Calculated properties

According to rev-vdW-DF2, BiSb3S8 (Cm) has a ΔE_mix vs. C2/m BiS2 and C2/m SbS2 of 2.804 meV atom⁻¹.